Simulation summary

HSE06-D3(BJ)//r²SCAN+rVV10 with a CCSD(T) cluster correction predicts that the etch step (*Si)(*SiH)SiF2 + HF(g) + NH3(g) → (*Si)SiF3 + *SiH2 + NH3(g) (HF breaking the Si-Si chain bond, with NH3 as the proton's relay; once the site has reacted with 1 HF) on Si(110), with one H on each top Si atom (1.25 nm² cell) (remark: not checked against measurements) has a simultaneous adsorption energy of both reactant molecules (below zero when bound) of -0.81 eV, a relative energy of the separated products (separated reactants = 0) of -0.95 eV, a reaction energy ΔEr (free reactants to adsorbed products, desorption excluded) of -1.13 eV and an E_des of the gaseous product of 0.18 eV.
HSE06//r²SCAN+rVV10 gives the reaction H(g) → H(surface) on diamond(100)(2×1) + 19.8 H/nm², adsorbed on the bare symmetric-dimer surface (in-plane supercell area: 1.01 nm2) (remark: r2SCAN+rVV10 missed its lab check on metals; a rebuilt layer, which a real surface needn't reach; r2SCAN+rVV10's magnetism here may be an artefact) an average reaction energy from zero to this coverage of -3.86 eV.
ωB97M-V//ωB97X-D3(BJ) predicts that the dissociation of RhF₂Cl⁻ into RhFCl⁻ and F in the gas phase (remark: not checked against measurements; a ground state's spin is unsure) has a reaction energy for dissociation at 0 K of 3.65 eV.
PBE0-D3(BJ)/SMD//B3LYP-D4 gives the reaction SiH₂(OH)-SiF₃ + HF₂⁻ (Si-Si cleavage, aqueous, Si cluster model) (3 added explicit waters, c(etchant) = 1 mol/L, associative path instead of the lowest path located) (remark: this method missed its lab check) an activation free energy at 25 °C (largest rise from the reactants or any earlier minimum) of 28.4 kJ mol⁻¹.
HSE06 gives a near-interfacial V_Si center in a HfO₂-on-Si(001) stack (1.7 Å into the Si from interface 1, the upper (001) face of Si against HfO2, at a site bonded to 4 Si, Fermi level at the VBM of Si, against Si) (remark: one site in one model; not converged with the cell's size; not checked against measurements) a ΔHf (q = 0) of 3.62 eV and a ΔHf (q = -1) of 4.28 eV.
ωB97X-D3(BJ) predicts that gaseous Ru(CO)3(N2) (name: tricarbonyl(dinitrogen)ruthenium) has a widest C–Ru–N angle of 174 °.
r²SCAN+rVV10//rev-vdW-DF2 gives TaI₃ on Si-terminated TaSi₂(101̄2) (remark: the same calculation in rev-vdW-DF2 missed its lab check on binding energies; the surface itself rearranges) a harmonic ΔG_ads at 200 °C, 10 Pa of -3.67 eV, a harmonic ΔG_ads at 300 °C, 10 Pa of -3.36 eV and a harmonic ΔG_ads at 400 °C, 10 Pa of -3.06 eV.
ωB97M-V//ωB97X-D3(BJ) gives the gas-phase dissociation SnMe3(SMe) → SnMe2(SMe) + CH3 (remark: not checked against measurements) a bond strength (BDE, 0 K) of 2.90 eV.
r2SCAN predicts that the W_{Hf}–V_{Hf} complex in m-HfO₂ (in the q = -2 charge state) has a q_Bader(O) for one atom 1.2 Å from the defect center of -1.03 e, a q_Bader(O) for one atom 1.4 Å from the defect center of -1.01 e, a q_Bader(O) for one atom 2.4 Å from the defect center of -1.19 e, a q_Bader(O) for one atom 2.6 Å from the defect center of -1.19 e, a q_Bader(O) for one atom 2.7 Å from the defect center of -1.34 e and a q_Bader(O) for one atom 2.8 Å from the defect center of -1.27 e.
B2GP-PLYP-D3(BJ)//ωB97X-D3(BJ) gives the gas-phase EI fragmentation pathway ScHCl₂ + e⁻ → ScHCl + Cl⁺ + 2e⁻ (remark: not checked against measurements) a thermodynamic energy threshold E_thr at 0 K of 18.14 eV.
r²SCAN+rVV10 predicts that the reaction O-H* + TiCl4 → O-TiCl3* + HCl at a full inhibitor layer of bis(dimethylamino)dimethylsilane (bound by SiMe2(NMe2)2 + H* → SiC4H12N* + C2H7N; 2.1 per nm²) on a-SiO₂ with an OH site density of 4.1 sites/nm² (1.45 nm² periodic slab model) (remark: one patch of a glass that a learned potential made; the slab has a lower form) has a dTS(H–Cl), reacting atoms of 1.40 Å, a dTS(Ti–O), reacting atoms of 1.93 Å, a dTS(O–H), reacting atoms of 1.42 Å and a dTS(Ti–Cl), reacting atoms of 2.86 Å.
r2SCAN gives a Zn atom (bonded to 4 O; 3.48 Å from the defect) at an O vacancy holding two H (charge +2; as one H on metal and a hydroxyl; the missing O was bonded to 3 In and 1 Zn; nearest metals In at 2.0 Å, Zn at 2.1 Å, In at 2.3 Å, In at 2.7 Å and Ga at 3.1 Å) in amorphous In-Ga-Zn oxide (In:Ga:Zn = 4:2:3) (remark: not checked against measurements; a learned potential made the glass; without the cell's charged background, about 0.2 eV higher per unit of positive charge; with the core hole its sign may differ) a Zn 1s XPS binding energy shift (initial-state approximation) referenced to the mean of all Zn sites in the defect-free film of -0.04 eV and a ΔEB(Zn 1s, initial state) with respect to the same site in the defect-free cell of -0.06 eV.